{"compound": "Hg2CdSTe2", "space_group": "No. 8", "method": "HISS+SOC", "theoretical smallest direct gap [eV]": 0.496}